First-principles data

rhombohedral LaSc(BO3)2 (R-3, no. 148) by DFT-r2SCAN (remark: has imaginary modes) => most imaginary phonon frequency -46 cm-1, highest phonon frequency 1372 cm-1, highest longitudinal phonon frequency at gamma 1372 cm-1
cubic RhPtZn2 (Fm-3m, no. 225) by DFT-r2SCAN => resistivity rise at 300 K 0.35 % per K, resistivity at 77 K 0.58 μΩ cm, resistivity of 8nm wire along best of three axes at 300 K 22 μΩ cm, current weighted mean free path at 300 K 42 nm, Drude lifetime at 300 K 40 fs, electronic thermal conductivity by Wiedemann Franz at 300 K 220 W/(m K)
hexagonal W7MoSe16 (P-6m2, no. 187), T = 300 K by r2SCAN+rVV10 => lattice thermal conductivity 32 W/(m K), isotopically pure lattice thermal conductivity 34 W/(m K), lattice thermal conductivity in 100 nm grains 12 W/(m K), lattice thermal diffusivity 17 mm²/s, isochoric heat capacity 1.85 MJ/(m³ K), heat capacity weighted anharmonic linewidth percent of frequency 0.22
cubic sodium bromate (P2_13, no. 198), CB electrons by HSE06+SOC => Seebeck coefficient at 600 K (doping 1e+18 per cm³) -808 μV/K, Seebeck coefficient at 600 K (doping 1e+19 per cm³) -610 μV/K, Seebeck coefficient at 600 K (doping 1e+20 per cm³) -411 μV/K, Seebeck coefficient at 600 K (doping 1e+21 per cm³) -212 μV/K
trigonal CaCd2P2 (P-3m1, no. 164) by DFT-r2SCAN => rms displacement along one axis at 298 K (Ca) 0.102 Å, rms displacement along one axis at 298 K (Cd) 0.106 Å, rms displacement along one axis at 298 K (P) 0.090 Å
cation-ordered wurtzite Zn3WN4, T = 600 K by DFT-r2SCAN => median free path (heat carriers) 86 nm, median speed (heat carriers) 2.8 km/s, median lifetime (heat carriers) 24 ps
triclinic YZr4O9 (P1, no. 1) by r2SCAN and PBEsol+U => largest shear thickness coupling k2 8.4 %, largest clamped film e31f 1.91 C/m², largest harvesting figure 17.8 GPa
rock-salt silver(I) bromide, CB electrons by HSE06+SOC => highest power factor over relaxation time (300 K) 1.9 ×10¹⁰ W/(m K² s), highest power factor over relaxation time (600 K) 5.4 ×10¹⁰ W/(m K² s), highest power factor over relaxation time (900 K) 9.7 ×10¹⁰ W/(m K² s)